Simulation summary

GGA-PBEsol run on Pt2HfSi2 (I4/mmm), neutral V(Hf), pure-element reservoirs, 25-atom supercell finished: formation energy = 2.08 eV
HSE run on ordered Zr0.5Ti0.5Pd7 (P4/mmm), neutral V(Pd) (site 4 of 5), pure-element reservoirs, 32-atom supercell (remark: doubtful: it includes the strain energy of another functional's geometry) finished: formation energy = 1.50 eV